tetragonal TiAgAl₂ (P4/mmm, #123), neutral antisite Ti on the Al sublattice (Ti_{Al}), supercell of 32 atoms by SCAN+rVV10 → electronic DOS in a window of about ±0.4 eV centered on the Fermi energy 0.518 states/eV per atom
monoclinic RhPt₂Cu₈ (C2/m, #12), neutral interstitial C atom (Cᵢ), supercell of 33 atoms by PBEsol → electronic DOS in a window of about ±0.4 eV centered on the Fermi energy 0.488 states/eV per atom
tetragonal TiNbMo₂Al₁₂ (I4/mmm, #139), neutral interstitial N atom (Nᵢ), supercell of 32 atoms by LDA → electronic DOS in a window of about ±0.4 eV centered on the Fermi energy 0.345 states/eV per atom
tetragonal Ba₂CoZnN (P4/mmm, #123), Ir substitutional on Co (Ir_{Co}), 1/6 substitution by PBEsol → electronic DOS in a window of about ±0.4 eV centered on the Fermi energy 0.599 states/eV per atom
L12 TiRh₃, Hf substitutional on Ti (Hf_{Ti}), 1/8 substitution by LDA → electronic DOS in a window of about ±0.4 eV centered on the Fermi energy 0.908 states/eV per atom
trigonal NbVInC (P-3m1, #164), Zr substitutional on Nb (Zr_{Nb}), 1/8 substitution by r²SCAN+rVV10 → electronic DOS in a window of about ±0.4 eV centered on the Fermi energy 0.538 states/eV per atom
rhombohedral PtPd₃In₄ (R3, #146), neutral missing Pt atom (v_{Pt}), supercell of 32 atoms by r2SCAN (remark: doubtful) → electronic DOS in a window of about ±0.4 eV centered on the Fermi energy 0.288 states/eV per atom
tetragonal CoNi₆Cu (P4/mmm, #123) by r²SCAN+rVV10 → electronic DOS in a window of about ±0.4 eV centered on the Fermi energy 0.980 states/eV per atom, spin polarization ratio near the Fermi energy -70.23 %, largest local magnetic moment (spin contribution) 2.055 Bohr magnetons